Calculated properties

compound  space group  functional  result
Nd1 S4 Tb1 Tl2  P2/m  r²SCAN+rVV10  nearest neighbours (Tb–S) 2.76 Å; nearest neighbours (Nd–S) 2.83 Å; nearest neighbours (Tl–S) 3.19 Å
Cl1 F6 K2 Sb1  P1  DFT (r2SCAN)  nearest neighbours (Sb–F) 1.89 Å; nearest neighbours (K–F) 2.73 Å; nearest neighbours (K–Cl) 3.03 Å
La2Mg12Ga7  P-3  DFT (r2SCAN)  nearest neighbours (Mg–Ga) 2.75 Å; nearest neighbours (La–Ga) 3.30 Å
Ga5 Sc1 Zn1  P4/mmm  DFT (r2SCAN)  nearest neighbours (Zn–Ga) 2.57 Å; nearest neighbours (Ga–Ga) 2.82 Å; nearest neighbours (Sc–Ga) 2.89 Å